Calculated properties

YCr2Ge2 (space group I4/mmm) by PBEsol → total magnetic moment per atom 0.00 Bohr magnetons per atom
FeNi3S4 (space group P-43m, #215) by PBEsol → unit-cell edge length a 5.038 Å, theoretical density 4.677 g/cm³, average nearest-neighbour interatomic distance 2.162 Å, min. Fe–1NN distance 2.155 Å, longest Fe–neighbour distance in the first coordination sphere 2.155 Å
HfTaAl (space group P63/mmc, #194) by BEEF-vdW → formation enthalpy -0.24 eV/atom
Nb2TaVGe2 (space group Immm) by HSEsol+SOC → density of electronic states g(E) within roughly 0.2 eV on either side of the Fermi level 0.439 states/eV per atom
Co5Al4Pb (space group P4/mmm, #123) by r2SCAN (remark: doubtful) → formation enthalpy -0.23 eV/atom
BePbN2 (space group I-42d, #122) by MS0 → electron band mass 0.12 mₑ
SrLaPt2P2 (space group P-3m1), +2% biaxial strain in the (0001) plane by PBEsol → mean atomic volume 21.6 A^3/atom
ScAu3O6 (space group P-1, #2) by AM05 → electron band mass 1.73 mₑ